Computed values

| compound | space group | case | functional | remark | result | measured |
|---|---|---|---|---|---|---|
| LaPtIn3 | I4mm | (001) biaxial strain, ε = -1% | HSE06 | - | N(E) within ~0.2 eV of EF 0.412 states/eV per atom; strain energy 0.643 meV per atom; average in-plane normal stress (+ tensile, − compressive) -0.294 GPa | - |
| HfIrRhNi | Pmmm | - | r²SCAN+rVV10 | - | N(E) within ~0.2 eV of EF 0.824 states/eV per atom; average Fermi velocity 3.682 10⁵ m/s | - |
| Tl3BiTe4 | I4/mmm | - | r²SCAN+SOC | - | N(E) within ~0.2 eV of EF 0.500 states/eV per atom | - |
| RuCu2Al | Pmmm | - | r²SCAN+SOC | - | N(E) within ~0.2 eV of EF 0.328 states/eV per atom; average Fermi velocity 5.296 10⁵ m/s | - |
| SrAlPt2Sn | I-4m2 | - | GAM | - | N(E) within ~0.2 eV of EF 0.493 states/eV per atom | - |
| YPt2Ge2 | I4/mmm | - | r2SCAN | - | N(E) within ~0.2 eV of EF 0.482 states/eV per atom | - |
| SnCd3STe3 | Pm | - | N12 | - | N(E) within ~0.2 eV of EF 0.185 states/eV per atom | - |
| Mg2Y3Lu | P4/mmm | - | rMS-RPBEl | - | N(E) within ~0.2 eV of EF 1.310 states/eV per atom | - |
| V4PdZn | P4/mmm | - | LDA | - | N(E) within ~0.2 eV of EF 1.075 states/eV per atom | - |
| MoRuIrO6 | P3m1 | (0001) biaxial strain, ε = +1% | LDA | - | N(E) within ~0.2 eV of EF 0.300 states/eV per atom; spin polarization around the Fermi energy -9.22 %; maximum site-projected spin moment 1.498 μ_B | - |
| YPt2B2C | I4/mmm | - | r²SCAN-L | - | N(E) within ~0.2 eV of EF 0.352 states/eV per atom | - |
| TaSiGe | P3212 | - | r2SCAN | - | N(E) within ~0.2 eV of EF 0.326 states/eV per atom | - |
| D022 VPt3 | - | (100) biaxial strain, ε = +2% | HSE06 | - | N(E) within ~0.2 eV of EF 0.608 states/eV per atom; spin polarization around the Fermi energy 51.87 %; maximum site-projected spin moment 1.957 μ_B; strain energy 10.88 meV per atom; average in-plane normal stress (+ tensile, − compressive) 5.577 GPa | unstrained VPt3 (phase not stated): ordered moment = 1 μB (for V, 1.7 K, atomically ordered) |
| CaPdAu6 | I4/mmm | - | HSEsol | - | N(E) within ~0.2 eV of EF 0.244 states/eV per atom | - |
| TaVPd2Si4 | P4/mmm | - | LDA | - | N(E) within ~0.2 eV of EF 0.535 states/eV per atom | - |
| Mo2Ru3Ni | P3m1 | [11-20]–[1-100] shear strain: +2.25% | LDA | - | N(E) within ~0.2 eV of EF 1.059 states/eV per atom; strain energy 1.995 meV per atom; shear stress 2.305 GPa | - |
| Y2LuGaN | P4/mmm | - | r²SCAN+SOC | - | N(E) within ~0.2 eV of EF 0.375 states/eV per atom | - |
| Sc3SbBi2 | P-3m1 | - | PBEsol | - | N(E) within ~0.2 eV of EF 0.200 states/eV per atom | - |
| LaAgSb | P-6m2 | - | PBEsol | - | N(E) within ~0.2 eV of EF 0.790 states/eV per atom; average Fermi velocity 3.301 10⁵ m/s; isotropic shear modulus μ (Hill approximation) 42.08 GPa; E_Hill 106.1 GPa; polarization-averaged intraband plasma energy 3.252 eV; Drude ħω_p (ab-plane component) 3.244 eV | - |
| Zr5CN4 | P-6m2 | at the lattice parameters of Nb5CN4 | HSE06 | - | N(E) within ~0.2 eV of EF 0.356 states/eV per atom | - |
| Co2ZnSi2 | P4/mbm | - | HSE06 | - | N(E) within ~0.2 eV of EF 0.209 states/eV per atom | - |
| TiRhCuGa | F-43m | - | r²SCAN+rVV10 | - | N(E) within ~0.2 eV of EF 0.748 states/eV per atom; average Fermi velocity 3.059 10⁵ m/s | - |
| dhcp Pd | P63/mmc | - | r²SCAN+rVV10 | doubtful | N(E) within ~0.2 eV of EF 2.059 states/eV per atom; ħω_p,c 4.648 eV | Pd (Fm-3m): plasma energy = 6.5 eV (crystalline, Drude fit) |
| Cu2PbSe2Te | Imm2 | - | r²SCAN-L | - | N(E) within ~0.2 eV of EF 0.654 states/eV per atom | - |
| Sc3Pt2Al | Immm | (001) biaxial strain, ε = -2% | HSE06 | - | N(E) within ~0.2 eV of EF 0.453 states/eV per atom; strain energy 8.604 meV per atom; average in-plane normal stress (+ tensile, − compressive) -3.799 GPa | - |
| Sc2PO | R-3m | - | HSE06 | - | N(E) within ~0.2 eV of EF 0.293 states/eV per atom; average Fermi velocity 6.476 10⁵ m/s; isotropic shear modulus μ (Hill approximation) 77.35 GPa; E_Hill 194.0 GPa; second-order elastic constant C11 216.3 GPa; second-order elastic constant C12 91.19 GPa | - |
| LaCuSi | P-6m2 | - | sX-LDA | - | N(E) within ~0.2 eV of EF 0.590 states/eV per atom | - |
| MgScZn2 | Fm-3m | - | HSE06 | - | N(E) within ~0.2 eV of EF 0.305 states/eV per atom; average Fermi velocity 8.582 10⁵ m/s | - |
| 1T-palladium diselenide | P-3m1 | under uniaxial strain of -1% in the [0001] direction | LDA | - | N(E) within ~0.2 eV of EF 0.409 states/eV per atom; average Fermi velocity 5.891 10⁵ m/s; strain energy 0.394 meV per atom; uniaxial stress σ (positive in tension) -0.685 GPa | - |
| HfZrS3Te | P3m1 | (0001) biaxial strain, ε = -0.75% | optB86b-vdW | - | N(E) within ~0.2 eV of EF 0.251 states/eV per atom; strain energy 1.030 meV per atom; average in-plane normal stress (+ tensile, − compressive) -0.941 GPa | - |
| Nb2MoNi | P4/mmm | - | HSE06 | - | N(E) within ~0.2 eV of EF 0.724 states/eV per atom; average Fermi velocity 3.762 10⁵ m/s | - |
| Mg2LaCu | F-43m | - | LDA | - | N(E) within ~0.2 eV of EF 0.399 states/eV per atom; average Fermi velocity 3.774 10⁵ m/s | - |